{"compound": "O4TiTl4", "space_group": "I4_1/a", "method": "r2SCAN+rVV10", "shear modulus [GPa]": 5.7, "Young's modulus [GPa]": 14.7}